First-principles data

crystal	space group	case	functional	remark	result
amorphous GaZnO_x (Ga/Zn = 1/5)	-	Ga atom (bonded to 4 O; 3.74 Å from the defect) at an O vacancy with one H 2.4 Å away (charge -1; as H on metal; the missing O was bonded to 4 Zn; the metals nearest to the vacant site are Zn at 1.6 Å, Zn at 1.6 Å, Zn at 1.8 Å, Zn at 2.3 Å and Zn at 3.2 Å)	r²SCAN	not checked against measurements; a learned potential made the glass; the structure isn't a minimum in HSE06; it may ionize in a larger cell; metals trap two of the electrons, and in HSE06 such forms are almost never as stable as charge +1; without the cell's charged background, about 0.2 eV higher per unit of positive charge; with the core hole its sign may differ	Ga 1s XPS binding energy shift (initial-state approximation) referenced to the mean of all Ga sites in the defect-free film -0.16 eV; Ga 1s binding energy shift in the initial-state approximation, relative to the same atom without the defect 0.10 eV
gas-phase reaction CoCp2 + Si(OCH3)(OSiH3)3 → Co(CH3O)Cp + Si(OSiH3)3(cyclo[CHCHCHCHCH])	-	second reactant: a molecular model of a methoxy group; surface modeled: silica	transition-state theory with Eckart tunneling on PBE0-D3(BJ)//ωB97X-D3(BJ)	not checked against measurements; another of the model's groups binds in the highest saddle, which may lie too low; needs a change of spin, so may be far slower; another path, which needs no crossing of spins, may set the rate	log10 k_inf (quartet channel, T = 100 °C, k_inf in cm3 molecule-1 s-1) -33.6; log10 k_inf (quartet channel, T = 200 °C, k_inf in cm3 molecule-1 s-1) -30.0; log10 k_inf (quartet channel, T = 300 °C, k_inf in cm3 molecule-1 s-1) -27.5; log10 k_inf (quartet channel, T = 400 °C, k_inf in cm3 molecule-1 s-1) -25.8
the aqueous cleavage of the Si-N bond of SiF3-NHCH3 (a cluster model of SiCN) by HF	-	3 further explicit waters, etchant at 1 mol/L, associative path	PBE0-D3(BJ)/SMD//B3LYP-D4	this method missed its lab check; ωB97M-V's Si-N barriers are far below those from measured etch rates	effective activation Gibbs energy at 25 °C (maximum rise above the lowest preceding minimum, reactants included) 75.1 kJ mol⁻¹; log10(k_Eyring/s⁻¹) per bond at 25 °C with 1 mol/L etchant -0.4
Al2O3 film on the As-terminated In0.5Ga0.5As(001) substrate	-	O atom (bonded to 3 Al at 1.84 to 1.89 Å; 2.5 Å from the defect's centre; 3.4 Å into the amorphous Al2O3 from the interface) at an O vacancy (charge 0; 1.0 Å into the amorphous Al2O3 from the interface) in a stack	HSE06 ΔSCF	atoms' shifts narrowly missed their lab check; one small model of the interface; the alloy is an ordered stand-in; includes a wider rearrangement of the stack	E_B − ⟨E_B⟩ for O 1s (average taken inside the amorphous Al2O3 without the defect) 0.28 eV
homogeneous gas-phase protolytic reaction between Mo(OH)Cl4 and H2O producing Mo(OH)2Cl3 and HCl	-	-	PW6B95-D3(BJ)//ωB97X-D3(BJ)	the same calculation in ωB97M-V missed its lab check on transition metals' reaction enthalpies	enthalpy of reaction at 298 K 0.9 kJ mol⁻¹
gaseous GeCl2(NH2)2	-	name: diaminodichlorogermane	G0W0@ωB97X-D3(BJ)//ωB97X-D3(BJ)	-	binding energy of the occupied level numbered 7 from the HOMO, degenerate sets counted once 14.4 eV; binding energy of the occupied level numbered 8 from the HOMO, degenerate sets counted once 14.6 eV; binding energy of the occupied level numbered 9 from the HOMO, degenerate sets counted once 17.3 eV; binding energy of the occupied level numbered 10 from the HOMO, degenerate sets counted once 18.4 eV
the product complex of the gas-phase protolysis Zr(N(CH3)2)4 + HCl → Zr(N(CH3)2)3Cl + HN(CH3)2	-	singlet	r2SCAN-D4//ωB97X-D3(BJ)	not checked against measurements	298 K enthalpy referenced to the isolated reactants -178.7 kJ mol⁻¹
elementary step Hf(NH2)Br3* → HfBr3* + NH2* on HfN(100) with mixed Hf/N termination	-	-	harmonic transition-state theory on optB88-vdW//rev-vdW-DF2	the same calculation in rev-vdW-DF2 missed its lab check on barriers	log10 k_fwd (s⁻¹) at 200 °C -2.6; log10 k_fwd (s⁻¹) at 300 °C 0.1; log10 k_fwd (s⁻¹) at 400 °C 2.1; lg(k_rev/s⁻¹) at 300 °C, site-normalised, unit coverages 11.5
ferroelectric Pca2_1 HfO2(001) film sandwiched between N-terminated HfN(111) electrodes under short-circuit conditions	-	8 cation planes thick, rock-salt HfN strained to fit the film, abrupt single-domain model, polarization counted from cubic fluorite, at the interface that the polarization points toward	r2SCAN+rVV10	not checked against measurements; the electrode is strained by up to 5.8%; an electrode reconstructed; the film reconstructed here	areal density of Hf(film)–Hf(electrode) contacts 30.6 per nm²; shortest interatomic distance between hafnium in the film and hafnium in the electrode 2.89 Å; mean contact length d_mean between the film's hafnium and the electrode's hafnium 3.61 Å
hexagonal La2O3	P-3m1	Cu on La's site, charge +2, spin 1, about C1 symmetry, nucleus: La with 7 O at 2.29 to 2.69 Å, 2.67 Å from the atom with the most spin	r2SCAN on HSE06 geometries	a lower, rearranged state exists; the isotropic part lacks core polarization	¹³⁹La isotropic hyperfine coupling constant -1.02 MHz; b(¹³⁹La) (A∥ = a_iso + 2b) 17.2 MHz
elementary step SiH3Cl* → SiH2Cl* + H* on RuSi(110) (CsCl structure, Ru/Si termination) precovered with 13.4 O nm⁻²	-	surface cell area 0.97 nm²	harmonic transition-state theory on RPBE//rev-vdW-DF2	the layer has a lower arrangement that the search missed; the surface itself rearranges; counts from the reactant's rearranged layer; may include a further rebuilding of the surface; may be too fast, as any rise to the separated fragments isn't counted	log10 of the unblocked reaction probability per gas-surface encounter at 300 °C (no blocking by the layer) -25.1
oxygen interstitial in a-Ga2O3	-	at a site where it relaxes in charge state 0 to a peroxide ion, with O–Ga bonds of 1.95 and 1.97 Å on one O and 1.91 and 2.03 Å on the other	r²SCAN	a learned potential made the glass; not checked against measurements, and a related check on crystals missed; a single hole may be bound too weakly; one site in one model; includes a lasting rearrangement of the glass	effective Hubbard correlation energy U of the defect -0.20 eV
wurtzite AlN	P63mc	Zn on Al's site next to a vacancy of N, net spin 0 μB at charge +2 and 1 μB at charge +1	HSE06	-	mass-weighted lattice relaxation ΔQ between the +2 and +1 charge states 2.97 amu^½ Å; maximum atomic displacement between charge states +2 and +1 0.32 Å
free-standing wurtzite (P6_3mc) GaN(10-10) slab with 6 cation layers	-	2x1 cell, bare film, Al-doped at 1 Ga sites, cell area 33 Å², dopants in the central layers	one-shot HSE06 on r2SCAN+rVV10 orbitals and geometries	not checked against measurements	solution energy (taking up wurtzite AlN and giving off wurtzite GaN) 0.036 eV per Al
m-HfO2	-	defect pair of Hf-site Si and Hf-site In (Si_Hf–In_Hf), charge 0, spin 1/2, about C1 symmetry, nucleus: Hf with 7 O at 2.05 to 2.23 Å, 3.1 Å from the atom with the most spin	HSE06	a lower, rearranged state exists; the isotropic part lacks core polarization	¹⁷⁷Hf A-tensor eigenvalue of smallest magnitude -8.39 MHz; ¹⁷⁷Hf HFC principal value A_ii (second largest in magnitude) -8.52 MHz; ¹⁷⁷Hf principal hyperfine coupling constant (largest in magnitude) -9.76 MHz
amorphous InZnO_x (In/Zn = 1/2)	-	In atom (bonded to 6 O at 2.05 to 2.48 Å), quenched, defect-free, sample ID 7	r2SCAN with semicore states	such values missed their lab check, which had only other elements; a learned potential made the glass	¹¹⁵In NQCC (C_Q) -291 MHz
gas-phase electron-impact dissociative ionization e + Cr(CO)5(PH3) → Cr(CO)5⁺ + PH3 + 2e	-	-	r2SCAN-D4//ωB97X-D3(BJ)	not checked against measurements; the double hybrid and the other functionals disagree; a ground state's spin is unsure	thermochemical onset at 0 K 9.91 eV
the aqueous cleavage of the Si-O bond of Si(OSiH3)F2-OSiH3 (a cluster model of SiO2) by F⁻	-	1 further explicit water, etchant at 1 mol/L, associative path	LC-ωPBE-D3(BJ)/SMD//B3LYP-D4	this method missed its lab check; with so few waters the barrier may be far off	effective activation Gibbs energy at 25 °C (maximum rise above the lowest preceding minimum, reactants included) 83.9 kJ mol⁻¹; log10(k_Eyring/s⁻¹) per bond at 25 °C with 1 mol/L etchant -1.9
ZnF2(110) surface with one added formula unit of ZnF2	-	ligand transfer F* + HCl → Cl* + HF, which hands Cl to the added Zn atom (originally bonded to 5 F), 1.65 nm² surface cell	rev-vdW-DF2//r2SCAN+rVV10	r2SCAN+rVV10 missed its lab check on barriers	barrier height measured from the adsorbed state 0.02 eV; apparent activation barrier relative to the separated reactants -0.57 eV; reverse barrier from the adsorbed products 0.32 eV
substitutional Mn on the Sc site at the Al3Sc(111)/Ru(0001) coincidence interface	-	one solute per 0.87 nm² of interface, lattice-matched at 3:13 surface cells with a 16.1° twist, mismatch strain of 2.7% and 2.7% taken up by Ru	r²SCAN	not checked against measurements; an idealized interface, with no sites tried inside the Ru	segregation energy at the most stable site, relative to a substitutional site in bulk Al3Sc (negative = favorable segregation) -0.75 eV
orthorhombic NiSi	No. 62	MnP-type, b < a < c, uniaxial strain perpendicular to (001), transverse lattice vectors fixed	r²SCAN	past the first instability in r2SCAN	lowest phonon frequency at 12% tensile strain (small-supercell wavevectors, translational modes excluded, negative if imaginary) 1.15 THz; lowest phonon frequency at 18% tensile strain (small-supercell wavevectors, translational modes excluded, negative if imaginary) -2.09 THz
oxygen vacancy near the a-Al2O3/β-Ga2O3(-201) interface	-	d = 1.4 Å from interface 1 into a-Al2O3, local coordination 3 × Al	HSE06	one site in one model	net magnetic moment (spin only) in charge state +1 1 Bohr magnetons; d_min(Al–Al) across the vacancy, q = +1 3.17 Å; max. Hirshfeld spin per atom (Al, q = +1) 0.36 Bohr magnetons
MoO2I2(ads) → MoOI2(ads) + O(ads) on Mo(321) at a B precoverage of 16.2 nm⁻²	-	surface cell area 1.11 nm²	harmonic transition-state theory on optB88-vdW//rev-vdW-DF2	the same calculation in rev-vdW-DF2 missed its lab check on clean surfaces' barriers; it may split as it lands; the saddle has no imaginary mode on a rigid slab; the surface itself rearranges; the search may have missed a lower arrangement of the layer; may be too fast, as any rise to the separated fragments isn't counted	log10 k_fwd (s⁻¹) at 200 °C 3.8; log10 k_fwd (s⁻¹) at 300 °C 5.3; log10 k_fwd (s⁻¹) at 400 °C 6.4
amorphous SiBCN containing 8 atomic percent hydrogen (modeled as Si28B24N54C8H10)	-	reaction Si-N + HBr → Si-Br + H-N of one molecule with one Si-N bond, one representative bond, d(Si–N) = 1.69 Å, attacked Si bound to 3 N + 1 C, leaving N to 1 H + 2 Si, angles to the bond at N = 110°, 123°	r2SCAN+rVV10	this method missed its lab check on reaction energies; the glass is a bond-switching model; other bonds change too; this glass's gap and easiest reactions may be those of defects; the molecule splits at another bond first	ΔG of reaction at 25 °C, 1 bar per gas 4.10 eV; ΔG of reaction at 400 °C, 1 bar per gas 4.74 eV; ΔG of reaction at 900 °C, 1 bar per gas 5.57 eV
Sc2O3 glass	-	one Ar atom, at one cell's bottleneck, in a ring of 4 Sc and 4 O atoms, centred 1.71 Å from the nearest atom of the undisturbed glass, closest contact Ar to O 2.35 Å	rev-vdW-DF2 on r2SCAN+rVV10 geometries	not checked against measurements; a learned potential made the glass; bonds of the glass change; a lower path may be missing	percolation barrier for permeation through the glass, measured from the free gas 4.87 eV; E_TS − E_min for diffusion (TS: highest point of the easiest path through the glass, min: lowest-energy site) 2.48 eV
the reaction CH3CH(CH3)NH* → CH3CH(CH3)N* + H* on Al/Cu-terminated η2-CuAl(001) (axes b < c < a)	-	-	r2SCAN+rVV10//rev-vdW-DF2	not checked against measurements	reaction energy for separately adsorbed reactants and products 0.72 eV
Si dangling bond (backed by two N and one O) with Al in place of the Si near the interface of SiO2 on Si3N4	-	distance from interface 2 into the amorphous Si3N4: 0.7 Å	HSE06	one site in one model; the glass itself may hold the carrier; includes a wider rearrangement of the stack; this method missed its lab check	E(0/-1) − E_V, with E_V of amorphous Si3N4 3.82 eV
hexagonal Pd2Si	No. 189	Pd-site Cd (Cd_Pd), lowest-energy inequivalent site, rich limits bounded by the elemental phases or spontaneous vacancy formation, competing compounds not considered	optB86b-vdW on r2SCAN geometries	not checked against measurements	Cd impurity formation energy in the Pd-rich limit, referenced to bulk Cd 1.05 eV; Cd impurity formation energy in the Si-rich limit, referenced to bulk Cd 0.04 eV
reaction Co(iPr-amd)2(g) + 2 SiCl4(g) + H2(g) → CoSi2(s) + 6 C2H4(g) + 4 HCN(g) + 8 HCl(g)	-	iPr-amd: N,N'-diisopropylacetamidinate	optB88-vdW//rev-vdW-DF2	this method missed its lab check, putting depositions too far uphill	electronic energy of reaction 16.44 eV; Gibbs reaction energy at 200 °C, all gases at 1 bar each 4.48 eV; Gibbs reaction energy at 300 °C, all gases at 1 bar each 2.30 eV; Gibbs reaction energy at 400 °C, all gases at 1 bar each 0.13 eV
amorphous InZnO_x (In/Zn = 2/1)	-	In atom (bonded to 5 O; 2.71 Å from the defect) at interstitial H (charge -1; as a hydroxyl; nearest metals Zn at 2.5 Å, Zn at 2.6 Å, In at 2.7 Å, In at 2.8 Å and In at 2.9 Å)	r²SCAN	such values missed their lab check, which had only other elements; a learned potential made the glass; metals trap two of the electrons, and in HSE06 such forms are almost never as stable as charge +1; includes a lasting rearrangement of the glass	¹¹⁵In NQCC (C_Q) 177 MHz; quadrupole asymmetry parameter η 0.80
homogeneous gas-phase protolytic reaction between Ta(CH3)3Cl2 and PH3 producing Ta(CH3)3(PH2)Cl and HCl	-	-	ωB97X-D3(BJ)	-	entropy of activation at 298 K with respect to the free reactants (singlet channel, 1 bar standard state) -159.2 J/(mol K); zero-point energy correction to the activation enthalpy from separated reactants (singlet pathway) -0.7 kJ mol⁻¹
Cu	Fm-3m	solute Pd on the (111) surface, unreconstructed, with the A step (close-packed, with a square microfacet), on the vicinal (557) surface with terraces 12.4 Å wide, one Pd per 7.6 Å of step, with Pd in place of a top-layer Cu atom in the terrace's middle	GGA-PBEsol	converged only to about 0.04 eV	work function change relative to the clean surface 0.06 eV